AsSCl (P6_3mc)
functional: LDA
E_f: -0.51 eV per atom